Computed values

When a (1-10) slab of triclinic Fe₂(S₂)(SO₄)₂·22H₂O [P-1] (alternate slab termination) is calculated with r²SCAN+rVV10, the surface energy per unit area is 0.23 J m⁻².

We ran r²SCAN+DMFT at 600 K with a fixed double counting, paramagnetic on tetragonal CoCuNiPd₂ [I4mm] (double counting: fixed, bands: r2scan, kelvin: 600) and found that its Eg (DMFT, paramagnetic) is 0.0 eV, its largest long-lived local moment of the paramagnet along a single axis from dynamical mean-field theory is 1.40 μ_B and its largest instantaneous local magnetic moment along one axis from DMFT is 1.80 μ_B.

We ran DFT (r2SCAN) on monoclinic O₂₄Ru₄Sr₈TeW [P2/m] and found that its highest magnetic moment on any atom is 1.31 μ_B, its magnetisation μ0M is 0.00 T and its lowest energy among non-FM spin configurations, referenced to FM is -54 meV per magnetic atom.

When Li2RhGeO6 [Pnn2] is calculated with hybrid DFT (HSE06), the computed minimum direct band gap is 1.47 eV.

We ran r²SCAN+U on trigonal AlNiO₆Ta [P-31m] and found that its average volume per atom is 9.5 Å³/atom.

When tetragonal In₂N₄Zn₃ [P4₂/nmc] is calculated with DFT (r2SCAN), the formation enthalpy is -0.05 eV/atom.

We ran r²SCAN+rVV10 on tetragonal Cs₄SnTe₄ [I-42m] and found that its bulk modulus B is 14 GPa.

We ran hybrid DFT (HSE06) on tetragonal Ba₂O₄Re [I4/mmm] and found that its computed minimum direct band gap is 2.67 eV and its theoretical density is 8.04 g/cm^3.

We ran r²SCAN+U on orthorhombic HMoO₂ [Pmn2₁] and found that its computed band gap Eg is 3.42 eV.

We ran DFT (r2SCAN) on tetragonal O₃Sr₅ [P4/nmm] and found that its formation enthalpy is -2.19 eV/atom.

We ran DFT (r2SCAN) on K8Ru4Nb3SbO24 [Pm-3m] and found that its theoretical density is 5.11 g/cm^3, its energy above the convex hull of competing phases is 42 meV atom⁻¹ and its cohesive energy is 4.99 eV/atom.

When InSbSiSe5 [P3m1] is calculated with r²SCAN+rVV10, the net magnetic moment μ is 0.00 μ_B/atom.